DFT-PBE gives Cl2 I1 O3 Tm3 (R3̄) a ΔEf of -3.01 eV/atom.